Computed values

Formula	Symmetry	Case	Method	Average distance between the defect C atom and 2 neighboring O atoms [Å]	Average distance between the defect Si atom and 2 neighboring O atoms [Å]	Total magnetic moment (spin contribution) [Bohr magnetons]
monoclinic ZrO2	P21/c	C on O's site next to Si on Zr's site, charge +3, at a 3-fold site of O, C1 symmetry	r2SCAN	1.355	1.732	1